Computed values

Within r2SCAN+rVV10, Nb₂MoTe₂Se₄ (space group R3m) is found to have a theoretical Eg of 0.00 eV.
Within HSE06, HfTiS₆ (space group Pm) is found to have a theoretical Eg of 1.47 eV.
Within HSE06, C₆H₃ClN₂O₄ (space group P2₁2₁2₁) is found to have a theoretical Eg of 3.31 eV.
Tl₂CoF₄ (space group C2/m) was studied in HSE06, where its theoretical Eg equals 3.92 eV.